First-principles data

Q: What does r2SCAN meta-GGA give for Ge3SiO8 [Immm, No. 71]?
A: The bulk modulus B is 265 GPa.

Task: estimate the r²SCAN+rVV10 result for the (110) surface of GeSe2 [Fdd2].
Answer: surface energy per unit area 0.35 J m-2

Task: estimate the r²SCAN+rVV10 result for CsCuAl2Te4 [Ama2, No. 40].
Answer: volume 32.9 Å³ per atom

Q: What does HSE06 hybrid DFT give for LiGaGeSi4As2 [R3m]?
A: The calculated electronic band gap is 0.42 eV.

Q: What does r²SCAN with the coupling to phonons give for Ga4Al5 [R-3m, No. 166] (spin-orbit: if heavy)?
A: The linear specific heat coefficient γ_el (r2SCAN, incl. any SOC correction) is 12.95 mJ/(mol K²).

Task: estimate the strained cells' levels (r²SCAN, without spin-orbit coupling) result for Pb2SeS [R-3m] (temperature: 900, bands: hse06, carriers: holes, doping: 19).
Answer: hole deformation potential 3.7 eV

Task: estimate the r2SCAN meta-GGA result for CuAl2AsSe2 [I-4m2].
Answer: volume 22.0 Å³ per atom

Q: What does r2SCAN meta-GGA give for CaCeAs2 [R-3m]?
A: The density ρ is 5.15 g/cm3, the energy above the lowest-energy combination of other phases is 5 meV per atom and the cohesive energy (E_coh) is 4.47 eV atom⁻¹.